Calculated properties

r²SCAN predicts that EuEr2S4 [Pnma] (remark: 4f levels left out) has a calculated band-gap energy of 0.18 eV.
r²SCAN+rVV10 gives monoclinic Sc₂GeO₅ [C2/c, #15] a shear modulus G of 67 GPa and a Young's modulus (Y) of 176 GPa.